When a defect pair of a W-site vacancy and Ta on the W site in 2H-WS2 (2H polytype, at the measured lattice, charge -1, atom: W with 6 S at 2.40 to 2.41 Å, 3.2 Å from the defect) is calculated with r2SCAN ΔSCF (remark: such values missed their lab check, which had only other elements), the W 4f BE shift vs. pristine crystal is -0.45 eV, the initial-state component of the tungsten 4f XPS chemical shift, referenced to the defect-free host is -0.43 eV and the ΔEB(W 4f) due to final-state effects (vs. the pristine host) is -0.02 eV.